r2SCAN+D3(BJ)+SOC predicts that a neutral Sc vacancy in Sc2Pt2In (P4/mbm) (30-atom cell, from the pure elements) (remark: doubtful: it includes the strain energy of another functional's geometry) has a defect formation energy of 4.06 eV. DFT (PBEsol) predicts that neutral antisite Zn on the Cu sublattice (Zn$_\text{Cu}$) (14-fold site) in TaCu$_{3}$Zn$_{2}$ intermetallic (P4/mmm, No. 123) (pure-element reservoirs, 24-atom supercell) has a defect formation energy of 0.13 eV. r2SCAN meta-GGA predicts that neutral antisite Pd on the Ge sublattice (Pd$_\text{Ge}$) in barium palladium germanide BaPd$_{2}$Ge (P6$_{3}$/mmc, No. 194) (pure-element reservoirs, 32-atom supercell) has a defect formation energy of 0.83 eV. r2SCAN meta-GGA predicts that neutral antisite W on the Rh sublattice (W$_\text{Rh}$) in WIr$_{2}$Rh intermetallic (Amm2, No. 38) (pure-element reservoirs, 32-atom supercell) has a defect formation energy of 0.34 eV.